[DFT-PBE] tetragonal InTlSe₂: energy of formation = -0.53 eV/atom
[MACE-MPA-0 (machine-learned potential)] PtSnSe₃S, nanosheet: energy of formation = -0.36 eV/atom